Simulation summary

Compound & Symmetry & Theory & Remark & Energy relative to the Pca21 phase [meV/atom] \\
\hline
cubic hafnium dioxide & Fm-3m & SCAN & doubtful: it includes the strain energy of another functional's geometry & 68.29 \\